The reaction C8H18O3P* + H2O → OctPO3H2 + OH* at a full inhibitor layer of octylphosphonic acid (bound by OctPO3H2 + OH* → PC8H17O3* + H* + H2O; 5.0 per nm²) on a-HfO₂ with a surface OH coverage of 6.7 per nm² (1.19 nm² surface unit cell, gas-phase pressure of 10 Pa) was studied in transition-state theory on ωB97M-V//r²SCAN+rVV10 (remark: r2SCAN+rVV10 missed its lab check on layers' densities and losses; one patch of a glass that a learned potential made; other bonds change too; with estimated vibrations), where its kB T² d ln k_des/dT for the gaseous product at 250 °C equals 1.29 eV and its log10 k in s⁻¹ for the product desorption step at 250 °C equals 9.9.
Within transition-state theory on rev-vdW-DF2//r²SCAN+rVV10, dicarbonyl(cyclopentadienyl)(ethyl)ruthenium adsorbed on clean Co(0001) (0.84 nm² surface unit cell, gas-phase pressure of 10 Pa) (remark: this method missed its lab check on desorption) is found to have a log₁₀ of the equilibrium fractional surface coverage of the undissociated molecule at 250 °C, reactions excluded of 0.0.